First-principles data

Ga3Al2As5 [I-4m2], +1.5% uniaxial strain along [100]; DFT-PBEsol; volume: 23.0 Å³/atom
Sc3AlIn2F14 [Imm2]; PET-MAD-S 1.6 (machine-learned potential); volume: 13.5 Å³/atom
Bi3O4I [P4/mmm]; MACE-MPA-0 (machine-learned potential); shear modulus (Hill average): 22.19 GPa; Young's modulus (Hill average): 58.86 GPa; elastic constant C11: 122.7 GPa; elastic constant C12: 66.44 GPa; elastic constant C13: 26.22 GPa; elastic constant C33: 66.72 GPa
NaLiCuF6 [P-31c]; DFT-r2SCAN; volume: 11.6 Å³/atom
PdCo2Pt5Ni2 [P2/m], +2% uniaxial strain along [100], other dimensions held; vdW-DF2; net magnetic moment: 0.68 μB/atom
MgMnIn4Se8 [R3m]; HSE12s (remark: not the ground state); net magnetic moment: 0.36 μB/atom
BaSn2Te3 [P-3m1], P3m1 order with 17% unlike pairs; WC (remark: doubtful: it includes the strain energy of another functional's geometry); energy relative to the P-3m1 order with 33% unlike pairs: -12.07 meV/atom
Ca2ZrTaO6 [Fm-3m]; DFT-r2SCAN; density of states within about 0.2 eV of the Fermi level: 0.202 states/eV per atom
Ta9Ir [C2/m], +2% uniaxial strain along [010], other dimensions held; SevenNet-l3i5 (machine-learned potential); energy relative to the unstrained cell: 5.479 meV/atom; uniaxial stress, positive in tension: 4.762 GPa
3R-MoS2 [R3m], +1.5% shear strain between [1-100] and [0001]; non-SCC DFTB+LJ (tight binding) (remark: doubtful); mean electron effective mass: 0.85 m_e; vs lab value: MoS2 (P63/mmc): electron mass 0.85 m_e (approximate, electron-doped surface layer, density of order 1e13 cm-2, ARPES)
Zr2CrAg [P4/mmm], -1% biaxial strain in the (001) plane; vdW-DF3-opt2; density of states within about 0.2 eV of the Fermi level: 1.035 states/eV per atom; mean Fermi velocity: 3.011 10⁵ m/s
Cr3Ge [P63/mmc]; DFT-r2SCAN; formation energy: 0.25 eV/atom